Simulation summary

At the r2SCAN on HSE06 geometries level, Lu on Hf's site next to interstitial Cu in monoclinic HfO2 [P21/c] (charge +1, spin 1/2, about C1 symmetry, nucleus: Cu with 4 O at 1.90 to 1.92 Å and 2 Hf at 2.55 Å, part of the defect and with the most spin) (remark: transition-metal guests' couplings missed their lab check; much of the isotropic part may be the PAW potential's error; the orbital term is left out, and may be large) shows a Fermi contact contribution to the ⁶³Cu hyperfine coupling of -355 MHz.
At the PBEsol on HSE06 geometries level, the complex formed by a N substitutional on O and interstitial Cu (N$_{\mathrm{O}}$–Cu$_{\mathrm{i}}$) in sapphire (aluminum oxide) (charge -1, spin 1/2, about C1 symmetry, nucleus: Cu with 1 N at 1.93 Å, 3 O at 2.01 to 2.29 Å and 2 Al at 2.12 to 2.25 Å, part of the defect, 2.12 Å from the atom with the most spin) (remark: transition-metal guests' couplings missed their lab check; this charge is never the stable one) shows a Fermi contact contribution to the ⁶³Cu hyperfine coupling of 2265 MHz and a ⁶³Cu anisotropic hyperfine constant b (A∥ = a + 2b) of 50.9 MHz.